DFT results

Nb2WRu4Co (C2/m, monoclinic) / vdW-DF3-opt1 / DOS near EF (about ±0.2 eV) 1.086 states/eV per atom
A15 Cr3Pt (Pm-3n) / LDA / DOS near EF (about ±0.2 eV) 1.414 states/eV per atom
TlHgBr3 (Pm-3m, cubic) / PBEsol / DOS near EF (about ±0.2 eV) 0.163 states/eV per atom
AgNi2VS4 (P-42m, tetragonal) / r²SCAN / DOS near EF (about ±0.2 eV) 0.552 states/eV per atom / spin polarization near the Fermi level -96.89 % / largest local magnetic moment (spin contribution) 0.737 Bohr magnetons
Sr2PtCoSi2 (P-4m2, tetragonal) / r²SCAN / DOS near EF (about ±0.2 eV) 0.447 states/eV per atom
Ta3Ir2PdGaAlIn (Pm, monoclinic), ε_[001] = +1.5%, uniaxial / PBEsol / DOS near EF (about ±0.2 eV) 0.447 states/eV per atom / strain energy per atom 2.236 meV per atom / uniaxial stress (tension positive) 3.168 GPa
Hf6C (P-31m, trigonal) / PBEsol / DOS near EF (about ±0.2 eV) 0.701 states/eV per atom / arithmetic mean of the Voigt and Reuss shear moduli 71.05 GPa / Hill-averaged Young's modulus 179.3 GPa / single-crystal elastic constant C11 221.2 GPa / single-crystal elastic constant C12 68.13 GPa / single-crystal elastic constant C13 82.11 GPa
MoRu3Si2 (P4/mmm, tetragonal) / HSE06 / DOS near EF (about ±0.2 eV) 0.245 states/eV per atom
TaW4Mo5 (P4/mmm, tetragonal) / HSE06 (remark: doubtful: the k-mesh, or the interpolation on it, may be too coarse) / DOS near EF (about ±0.2 eV) 0.432 states/eV per atom
LiAuZn2Ge (I4mm, tetragonal) / r²SCAN / DOS near EF (about ±0.2 eV) 0.356 states/eV per atom / single-crystal elastic constant C11 32.46 GPa / single-crystal elastic constant C12 80.08 GPa / single-crystal elastic constant C13 70.62 GPa / single-crystal elastic constant C33 158.6 GPa / single-crystal elastic constant C44 10.17 GPa
MnPtPdZn (F-43m), at 4 GPa / r²SCAN / DOS near EF (about ±0.2 eV) 0.406 states/eV per atom / average Fermi velocity 6.573 10⁵ m/s / spin polarization near the Fermi level -26.71 % / largest local magnetic moment (spin contribution) 4.002 Bohr magnetons
Mn2CuC (R-3m, rhombohedral) / mBEEF / DOS near EF (about ±0.2 eV) 0.394 states/eV per atom / average Fermi velocity 3.365 10⁵ m/s / spin polarization near the Fermi level -60.83 % / largest local magnetic moment (spin contribution) 2.919 Bohr magnetons